Compound	Space group	Functional	Remark	Energy of mixing from WCr2 and WMo2 in the I4/mmm structure [meV/atom]
orthorhombic CrMoW	Fmm2	RPA@r2SCAN	-	41.37
orthorhombic Cr3MoW2	Amm2	revTPSS	doubtful: it includes the strain energy of another functional's geometry	42.03